Computed values

diffusion of the pair of substitutional P and a vacancy on Ti sites along the (113) twin boundary in C54 TiSi2, conventional cell with a the shortest and c the longest edge / RPBE (remark: not checked against measurements; the defect's lowest form includes an antisite, and might come apart) / segregation energy from the same defect in bulk TiSi2 (negative if bound): -4.09 eV